Task: estimate the DFT-r2SCAN result for Nb5GaSn2 [I4/mcm] (r2SCAN structure).
Answer: Fermi velocity averaged over the Fermi surface 3.63 ×10⁵ m/s

Task: estimate the DFT-HSE06 result for Sr4Bi3 [I-43d] (r2SCAN structure) (remark: without dispersion, so weakly bound layers or chains may lie too far apart).
Answer: Fermi velocity averaged over the Fermi surface 2.78 ×10⁵ m/s